DFT results

the gas-phase ion-pair formation e⁻ + CoClBr → CoCl⁺ + Br⁻ + e⁻
functional: PBE0-D3(BJ)//ωB97X-D3(BJ)
remark: not checked against measurements
thermodynamic threshold energy at 0 K: 9.02 eV

electron-impact dissociative attachment of CH3CHFCH3 gas forming CH3CFCH3 and H⁻, parent molecule: 2-fluoropropane
functional: r2SCAN-D4//ωB97X-D3(BJ)
remark: not checked against measurements
thermodynamic threshold energy at 0 K: 3.18 eV

gas-phase dissociative ionization e⁻ + GeMe3(CH2Ph) → GeMe2(CH2Ph) + CH3⁺ + 2 e⁻
functional: B2GP-PLYP-D3(BJ)//ωB97X-D3(BJ)
remark: not checked against measurements
thermodynamic threshold energy at 0 K: 13.15 eV

dissociative attachment of a free electron to RuH2Cl (gas phase, products RuH2⁻ and Cl)
functional: PBE0-D3(BJ)//ωB97X-D3(BJ)
remark: not checked against measurements; a species has a lower, rearranged form
thermodynamic threshold energy at 0 K: 2.51 eV